Simulation summary

Crystal & Space group & Theory & Remark & ΔE_mix vs. R-3 CrSiTe3 and R-3 CuSiTe3 [meV per atom] \\
\hline
CrCuSi2Te6 & R3 & LDA & doubtful: it includes the strain energy of another functional's geometry & 15.77 \\